Simulation summary

| compound | symmetry | system | method | remark | result | measured |
|---|---|---|---|---|---|---|
| trigonal HfSiC2 | P3m1 | - | DFT (r2SCAN) | - | unit-cell parameter a 3.319 Å; cell parameter along the c axis 10.98 Å | - |
| hexagonal MnTaSe2Te2 | P-6m2 | - | rVV10 | not the ground state | unit-cell parameter a 3.571 Å; cell parameter along the c axis 13.23 Å | - |
| rhombohedral Ga3AlO6 | R3 | mercury replacing gallium (Hg_Ga) (site 1 of 3), 1 of 12 replaced | DFT (r2SCAN) | - | unit-cell parameter a 4.982 Å; cell parameter along the c axis 13.39 Å; average nearest-neighbor distance at the 6-coordinate dopant site 2.232 Å; change in average atomic volume 2.685 % | - |
| 6H-CdI2 | P-3m1 | - | PBE+D3(BJ) | - | unit-cell parameter a 4.241 Å; cell parameter along the c axis 20.49 Å; density 5.716 g cm⁻³; mean NN distance 2.997 Å; average interlayer spacing 6.830 Å | a = 4.24, c = 20.52 Å (P-3m1 polytype with c = 20.52 A); CdI2 (phase not stated): density = 5.7 g/cm³ (298 K) |